{"compound": "dehydrated amorphous SiO2 surface exposing strained silicon atoms and bearing 1.4 free OH groups per square nanometer", "system": "O atom (in OH; bonded to H, and to Si of the surface; accepting an H bond from O, donating an H bond to O) of reacted H2O (split into OH (on Si) and H (on O)), surface coverage 0.69 nm⁻²", "method": "r2SCAN on r2SCAN+rVV10 geometries", "remark": "one small patch, and a learned potential made the glass; the surface is metastable, as it has a lower form; other products may be lower", "Bader charge of O (ground state) [e]": -1.45, "Bader charge of O (with the core hole, counting its charge) [e]": -0.99, "adsorbate's gain of Bader electrons with the core hole (which overstates the charge transfer)": 0.21}